compound  system  method  remark  E_t − E_v (+2/0), ZnO [eV]
O vacancy in the interfacial region between an amorphous Al₂O₃ film and the ZnO(112̄0) substrate  2.3 Å into the ZnO from interface 1, site bonded to 4 Zn  TASK  one site in one model; the same calculation in HSE06 missed its lab check  1.18